Simulation summary

[transition-state theory on HSE06-D3(BJ)//r²SCAN+rVV10] a-InGaZnO4 (6.9 OH/nm²), (cyclopentadienyl)tris(dimethylamido)hafnium adsorbed, 1.16 nm² supercell, gas pressure 10 Pa (remark: not checked against measurements; one patch of a glass that a learned potential made; the slab has a lower form): log10(equilibrium coverage) of the molecularly adsorbed species at 250 °C, as a fraction of sites and with reactions neglected = 0.0
[optB88-vdW//r²SCAN+rVV10] amorphous HfO2 with 6.7 OH per nm², reaction Hf(NMe2)4 → HfC8H24N4(H)* (in which the surface's O-H bond parts, with what it took from the surface in brackets; Hf(NMe2)4 = tetrakis(dimethylamido)hafnium) at a full inhibitor layer of butyltrihydroxysilane (bound by Si(nBu)(OH)3 + OH* → SiC4H11O3* + H2O; 4.2 per nm²), less one molecule per cell,, 1.19 nm² cell (remark: not checked against measurements; one patch of a glass that a learned potential made; the reference layer relaxed to a lower form): ΔE_rxn (separated reactants → adsorbed products) = -1.87 eV
[transition-state theory on rev-vdW-DF2//r²SCAN+rVV10] clean (100) surface of TiN, reaction [CH3O3S]* + MoCl5 → Cl* + [CH3O3S]MoCl4* at a full inhibitor layer of methanesulfonic acid (bound by MeSO3H → CH3SO3* + ½ H2; 5.6 per nm²), 1.78 nm² supercell, gas pressure 10 Pa (remark: not checked against measurements; from a constrained structure, not a true saddle; the adsorbed precursor is ionized, so this holds only at about one per cell; with estimated vibrations): Arrhenius activation energy of the reaction from the adsorbed state at 400 °C = 4.67 eV, log10 of the rate constant from the adsorbed state in s⁻¹ at 400 °C = -24.2
[transition-state theory on optB88-vdW//r²SCAN+rVV10] clean NiSi(010) facet (space group No. 62 in the Pnma setting, shortest lattice vector b), reaction [C4H9S]* + Hf(NMe2)4 → NMe2* + [C4H9S]Hf(NMe2)3 (Hf(NMe2)4 = tetrakis(dimethylamido)hafnium) at a full inhibitor layer of butanethiol (bound by BuSH → C4H9S* + H*; 4.4 per nm²), 1.13 nm² supercell, gas pressure 10 Pa (remark: not checked against measurements; crowded by its periodic images; from a constrained structure, not a true saddle; the final products' energy is unknown; the slab has a lower form; with estimated vibrations): log10 of the net turnover frequency in s⁻¹ at 150 °C, neglecting competing reactions = -47.8, log10 of the net turnover frequency in s⁻¹ at 250 °C, neglecting competing reactions = -40.0, log10 of the net turnover frequency in s⁻¹ at 350 °C, neglecting competing reactions = -34.7
[optB88-vdW//r²SCAN+rVV10] bare W(110) surface, reaction [C4H10O3Si]H* + HfCp(NMe2)3 → [C4H10O3Si]Hf(C5H5)(NMe2)2* + HNMe2 (HfCp(NMe2)3 = (cyclopentadienyl)tris(dimethylamido)hafnium) at a full inhibitor layer of butyltrihydroxysilane (bound by Si(nBu)(OH)3 → SiC4H11O3* + ½ H2; 5.4 per nm²), less one molecule per cell,, 1.48 nm² supercell (remark: not checked against measurements; an unconfirmed saddle; the reference layer relaxed to a lower form): energy of the transition state with respect to the separated reactants = 0.49 eV, activation barrier from the adsorbed state = 1.47 eV
[transition-state theory on r²SCAN+rVV10] bare β-Mo2N(001), reaction Hf(NMe2)4 → C8H23HfN4* + H* (by C-H scission, on the surface's metal atoms; Hf(NMe2)4 = tetrakis(dimethylamido)hafnium), 1.44 nm² supercell, gas pressure 10 Pa (remark: this method missed its lab check on sticking probabilities; its electronic state is in doubt; r2SCAN+rVV10's magnetism here may be an artefact; the slab has a lower form): log10(k_−1/s⁻¹) for the reverse step at 250 °C = 4.8
[optB88-vdW//r²SCAN+rVV10] hydroxylated rutile SnO2(110) with terminal and bridging OH at 4.7 and 4.7 per nm² respectively, reaction O-H* + MoCl5 → O-MoCl4* + HCl at a full inhibitor layer of (dimethylamino)trimethylsilane (bound by SiMe3(NMe2) + H* → SiC3H9* + C2H7N; 2.3 per nm²), less one molecule per cell,, 1.29 nm² supercell (remark: not checked against measurements; sensitive to the slab's thickness): energy of the transition state with respect to the separated reactants = -0.59 eV, activation barrier from the adsorbed state = 0.86 eV, ΔE‡ shift of the TS level by the inhibitor (inhibited − uninhibited, best site on each) = 0.56 eV, ΔE_rxn (separated reactants → adsorbed products) = -1.43 eV, reaction energy between isolated reactants and isolated products = -1.16 eV
[transition-state theory on rev-vdW-DF2//r²SCAN+rVV10] bare Cu(111), reaction [C4H11O3Si]* + HfCp(NMe2)3 → NMe2* + [C4H11O3Si]Hf(C5H5)(NMe2)2* (HfCp(NMe2)3 = (cyclopentadienyl)tris(dimethylamido)hafnium) at a full inhibitor layer of butyltrihydroxysilane (bound by Si(nBu)(OH)3 → SiC4H11O3* + ½ H2; 5.4 per nm²), 1.48 nm² cell, gas at 10 Pa (remark: not checked against measurements; a surface atom is drawn up, over an unknown barrier; an inhibitor lifts off the surface, over an unknown barrier; from a constrained structure, not a true saddle; the reference layer relaxed to a lower form; with estimated vibrations): log10 of the rate constant from the adsorbed state in s⁻¹ at 250 °C = -25.0
[optB88-vdW//r²SCAN+rVV10] bare Ru(10-10) surface, reaction MoO2Cl2 → MoO2Cl* + Cl* at a full inhibitor layer of aniline (bound by aniline → C6H6N* + ½ H2; 3.3 per nm²), 0.92 nm² supercell (remark: not checked against measurements; an unconfirmed saddle; its electronic state is in doubt; r2SCAN+rVV10's magnetism here may be an artefact; the inhibitors move aside, over an unknown barrier): energy of the transition state with respect to the separated reactants = -0.29 eV, activation barrier from the adsorbed state = 1.09 eV
[optB88-vdW//r²SCAN+rVV10] bare Mo(110) surface, reaction CoCp(CO)2 → C7H4CoO2* + H* (by C-H scission; CoCp(CO)2 = dicarbonyl(cyclopentadienyl)cobalt), 1.12 nm² supercell (remark: r2SCAN+rVV10 missed its lab check on barriers): energy of the transition state with respect to the separated reactants = -3.29 eV
[transition-state theory on r²SCAN+rVV10] a-SiO2 (4.1 OH/nm²), reaction O-H* + Ru(tmm)(CO)3 → O-Ru(CO)3(tmm·H)* (Ru(tmm)(CO)3 = tricarbonyl(trimethylenemethane)ruthenium) at a full inhibitor layer of (dimethylamino)dimethyl(3,3,3-trifluoropropyl)silane (bound by SiMe2(C2H4CF3)(NMe2) + H* → SiC5H10F3* + C2H7N; 2.1 per nm²), less one molecule per cell,, 1.45 nm² supercell, gas pressure 10 Pa (remark: not checked against measurements; one patch of a glass that a learned potential made; the product can fall back, so it assumes a further step that takes 1 s; the slab has a lower form; with estimated vibrations): log10 of the net turnover frequency in s⁻¹ at 150 °C, neglecting competing reactions = -9.2, log10 of the net turnover frequency in s⁻¹ at 250 °C, neglecting competing reactions = -8.9, log10 of the net turnover frequency in s⁻¹ at 350 °C, neglecting competing reactions = -9.7
[transition-state theory on HSE06-D3(BJ)//r²SCAN+rVV10] wurtzite-type CoO(0001) surface with a bridging OH coverage of 5.7 nm⁻² (model of the native oxide of Co), bis(ethylcyclopentadienyl)ruthenium adsorbed on a full inhibitor layer of (dimethylamino)trimethylsilane (bound by SiMe3(NMe2) + H* → SiC3H9* + C2H7N; 2.8 per nm²), less one molecule per cell,, 1.40 nm² supercell, gas pressure 10 Pa (remark: not checked against measurements; with estimated vibrations): log10(equilibrium coverage) of the molecularly adsorbed species at 250 °C, as a fraction of sites and with reactions neglected = -5.0